Simulation summary

r2SCAN on HSE06 geometries run on baddeleyite-type HfO2, Cu at an interstitial site neighboring a Sn-for-Hf substitution, charge 0, spin 1/2, about C1 symmetry, nucleus: Hf with 7 O at 2.02 to 2.26 Å, 3.91 Å from the atom with the most spin (remark: this charge is never the stable one) finished: atomic spin population (Voronoi partitioning) = 0.013 electrons